Simulation summary

AgAu (P3m1), periodic 4/4 multilayer by DFT (PBEsol) -> mass density 15.05 g/cm^3, average nearest-neighbor distance ⟨dNN⟩ 2.864 Å, a 2.870 Å, lattice constant c 18.85 Å, average distance from Ag to its 12 nearest neighbors 2.867 Å, average distance from Au to its 12 nearest neighbors 2.885 Å
TiS2, free-standing 2D crystal, parallel-stacked bilayer, S on top of Ti by PBE+D3(BJ) -> work function Φ 5.82 eV